First-principles data

1. Ca5In4Ga [P4/mmm]: DFT-r2SCAN mean Bader charge on calcium atoms 1.31 e, mean Bader charge on indium atoms -1.29 e, mean Bader charge on gallium atoms -1.38 e
2. Ba<sub>3</sub>Mn<sub>2</sub>O<sub>8</sub> [R-3m]: GW (G0W0@r2SCAN) computed minimum vertical gap between the valence and conduction bands 3.38 eV, bandgap calculated with spin–orbit coupling (SOC) 3.35 eV, quasiparticle weight at the valence band maximum 0.73, quasiparticle residue at the bottom of the conduction band 0.73
3. Ta<sub>6</sub>PtSb [Pm-3]: DFT-r2SCAN n(Sb 5p) per atom summed over filled states 3.4, occupied Sb 5p band centre relative to E<sub>F</sub> -4.96 eV
4. Ta<sub>2</sub>Pt<sub>3</sub>Zn [P4/mmm]: DFT-r2SCAN N(E<sub>F</sub>) including spin-orbit coupling 0.42 per eV per atom, cohesion energy calculated with SO coupling 6.00 eV atom⁻¹
5. ZrNi<sub>2</sub>In<sub>5</sub> [I4/mmm]: DFT-r2SCAN formation enthalpy -0.23 eV atom⁻¹
6. CaWF<sub>5</sub> [C2/c]: r2SCAN+U magnitude of the W spin magnetic moment with spin-orbit coupling 1.43 μB
7. FeH3C4PO4 [Cc]: r2SCAN+rVV10 iron electric field gradient (V<sub>zz</sub>) 12.9 ×10²¹ V/m², asymmetry parameter η of the Fe EFG tensor 0.08, phosphorus electric field gradient (V<sub>zz</sub>) -4.97 ×10²¹ V/m², asymmetry parameter η of the P EFG tensor 0.14
8. CsKCu<sub>2</sub>I<sub>4</sub> [I222]: r2SCAN+rVV10 electron band mass 2.10 m_0
9. Y<sub>2</sub>Pd<sub>2</sub>Ga<sub>3</sub> [C2/m]: DFT-r2SCAN width of the energy range where the principal components of Re ε differ in sign 0.00 eV, mean ε2 over 800–2500 nm (interband only, no Drude term) 46
10. Sr3ZnNb2O9 [P-3m1]: DFT-HSE06 computed energy band gap 4.35 eV
11. CsRbNbCl<sub>6</sub> [P-31c]: r2SCAN+rVV10 chlorine electric field gradient (V<sub>zz</sub>) 8.67 ×10²¹ V/m², asymmetry parameter η of the Cl EFG tensor 0.55, magnitude of C<sub>Q</sub>(Cl) 17.1 MHz, highest Cl NQR frequency 8.98 MHz
12. CsNiPaTe<sub>3</sub> [P2<sub>1</sub>/m]: r2SCAN+rVV10 density of states at the Fermi energy 0.34 per eV per atom
13. YHBr3 [P2/c]: r2SCAN + SOC valence-band spin splitting 0.00 meV, VB spin-splitting coefficient α 0.00 eV Å, conduction-band spin splitting 0.00 meV, conduction-band spin-splitting coefficient α 0.00 eV Å
14. RhAsS [P2<sub>1</sub>3]: DFT-r2SCAN conduction-band density-of-states effective mass 6.3 m_0, conduction band effective density of states N<sub>c</sub> at room temperature 3.9e+20 cm⁻³, energy offset of the second conduction band from the first 0.00 eV, hole effective mass 0.47 m_0, hole DOS mass m<sub>dh</sub> 2.5 m_0, N<sub>v</sub> at room temperature 9.9e+19 cm⁻³
15. La<sub>3</sub>ScS<sub>6</sub> [P2<sub>1</sub>/m]: r2SCAN+rVV10 atomic volume 24.8 Å^3/atom
16. MgIr2Al3 [Cmmm]: DFT-r2SCAN intensity reflection coefficient at 450 nm 29 %, intensity reflection coefficient at 550 nm 40 %, intensity reflection coefficient at 633 nm 51 %, intensity reflection coefficient at 650 nm 53 %
17. RbTlHg<sub>2</sub>Cl<sub>6</sub> [C2/c]: r2SCAN+rVV10 formation enthalpy -1.19 eV atom⁻¹
18. MgPaSbO<sub>6</sub> [P-31c]: DFT-r2SCAN mean Bader atomic volume of magnesium 4.5 Å³, mean Bader atomic volume of protactinium 15.8 Å³, mean Bader atomic volume of antimony 8.8 Å³, mean Bader atomic volume of oxygen 13.8 Å³
19. BaSr<sub>3</sub>Ge<sub>2</sub> [Pmc2<sub>1</sub>]: r2SCAN shifted to the HSE06 gap n<sub>∞</sub> 3.69, electronic dielectric constant 13.6, index of refraction n for 589 nm light 4.12, long-wavelength Δn 0.099, refractive-index anisotropy at 589 nm 0.545, photon energy hν at the 1 per micron onset of direct absorption 0.57 eV
20. CH<sub>6</sub>N<sub>2</sub> [P2<sub>1</sub>/c]: r2SCAN+rVV10 shifted to the HSE06 gap n<sub>∞</sub> 1.57, electronic dielectric constant 2.45, index of refraction n for 589 nm light 1.58, long-wavelength Δn 0.018, refractive-index anisotropy at 589 nm 0.019, Abbe coefficient 63
21. Ra2MnBr6 [P21/c]: r2SCAN+U+rVV10 m<sub>e</sub>* along b 1.7 m_0, electron effective mass at 2° from the a axis 5.1 m_0, m<sub>e</sub>* at 2° from the ab-plane normal 8.4 m_0
22. Cs<sub>3</sub>MoF<sub>7</sub> [P4/mbm]: r2SCAN+U magnetization 0.10 T
23. Mn<sub>3</sub>SeS<sub>3</sub> [I-43m]: DFT-r2SCAN magnetization M 1.86 μB/atom
24. AlWO<sub>4</sub> [Cmmm]: r2SCAN+U m<sub>e</sub>* along b 3.4 m_0, electron effective mass along a 5.2 m_0, conduction-band effective mass along c 6.8 m_0
25. CsPbCoCl<sub>5</sub> [C2/c]: r2SCAN+U+rVV10 mean Bader charge on cesium atoms 0.88 e, mean Bader charge on lead atoms 1.35 e, mean Bader charge on cobalt atoms 1.24 e, mean Bader charge on chlorine atoms -0.69 e
26. Y<sub>4</sub>PtAsTe<sub>2</sub> [P2/m]: r2SCAN+rVV10 N(E<sub>F</sub>) including spin-orbit coupling 0.54 per eV per atom
27. SnGeSi<sub>2</sub> [I-42d]: r2SCAN + SOC r2SCAN band gap with spin-orbit coupling 0.67 eV
28. C<sub>20</sub>H<sub>16</sub>Cl<sub>2</sub>O<sub>4</sub> [P-1]: r2SCAN+rVV10 effective hole mass along a direction 10° from the a axis 9.6 m_0, hole mass 11° off the (010) normal 22 m_0
29. Cu3Ag [C2/m]: DFT-r2SCAN formation enthalpy 0.10 eV atom⁻¹
30. GdAuS2 [R-3m]: r2SCAN+rVV10 magnitude of the Gd spin magnetic moment with spin-orbit coupling 6.93 μB
31. Rb2TlVOF5 [I4mm]: DFT-HSE06 computed minimum vertical gap between the valence and conduction bands 4.21 eV, bandgap calculated with spin–orbit coupling (SOC) 4.19 eV
32. KAgCeBr6 [P-31c]: r2SCAN+rVV10 shifted to the HSE06 gap refractive index at 589 nm (E ⊥ c) 2.62, index of refraction for c-polarized light (589 nm) 2.16